First-principles data

orthorhombic CaGa₂Se₄ in Cccm, No. 66 by r²SCAN+rVV10 -> b-axis hole mass m_h,b 0.41 m_0, hole effective mass along c 0.91 m_0, m_h* along a 1.1 m_0